Simulation summary

| formula | space group | system | theory | energy relative to the unstrained cell [meV/atom] | uniaxial stress, positive in tension [GPa] |
|---|---|---|---|---|---|
| CoNiGeSi | Pmm2, #25 | uniaxial strain ε = -0.75% along [100] | SevenNet-l3i5 (machine-learned potential) | 0.109 | -0.406 |